Calculated properties

crystal, symmetry, system, functional, remark, result
Mn2Si5, No. 123, -, MACE-MPA-0 (machine-learned potential), -, bulk modulus 149 GPa
NbWO5, I4mm, -, DFT-r2SCAN, -, density 4.604 g/cm³; mean distance to the nearest neighbour 1.874 Å; lattice constant a 5.249 Å; lattice constant c 9.341 Å; mean distance from the Nb site to its 5 nearest neighbours 1.934 Å
ordered InSb0.8As0.2, No. 160, -, DFT-PBEsol, -, density 5.656 g/cm³; mean distance to the nearest neighbour 2.765 Å; lattice constant a 4.553 Å; lattice constant c 55.73 Å; mean distance from the In site to its 4 nearest neighbours 2.789 Å
Cd3ZnS4, P3m1, on the lattice of Cd3ZnSe4, DFT-PBE, -, calculated band gap 0.8 eV
SrGaAlTe4, I222, -, DFT (LDA), doubtful: it includes the strain energy of another functional's geometry, energy of formation -0.7 eV/atom
Nd2NiO4, No. 139, "(110)-plane biaxial strain: +2%, cell clamped out of plane", rigid-ion Morse (force field), -, "energy relative to the unstrained cell 9.074 meV/atom; mean in-plane stress, positive in tension 4.937 GPa"
Zr3NbO8, No. 166, -, revPBE, -, volume 11 Å³/atom
Sr2ZrSnO6, No. 25, -, DFT-PBEsol, doubtful, hole mass (harmonic mean over directions) 1.348 m_e
YSc4InN6, No. 8, -, DFT-PBEsol, -, calculated smallest direct gap 0.493 eV
Sr2AlSbO6, No. 225, "uniaxially strained by +2.25% along [110], zero transverse strain", HSE06@PBE, -, calculated smallest direct gap 3.349 eV
Ti3S5Se, No. 156, -, PBE+D3(BJ), -, energy of formation -1.4 eV/atom
trisilicon tetranitride, No. 176, "pressure: 20 GPa, input structure: P63/m", DFT-r2SCAN, doubtful: it includes the strain energy of another functional's geometry, enthalpy relative to the I-43d structure -0.310 meV/atom